Computed values

PBEsol0 run on Mg4TeSe3 [Pm-3m] (remark: doubtful: it includes the strain energy of another functional's geometry) finished: energy of mixing from MgSe and MgTe in the Fm-3m structure = 46.81 meV/atom